Calculated properties

[r2SCAN+rVV10] C8H20AuClN4O2 (space group No. 15): hole mass along an axis tilted 3° from [101] = 4.5 mₑ, b-axis hole mass m_h,b = 15 mₑ, hole mass along an axis tilted 17° from [10−1] = 20 mₑ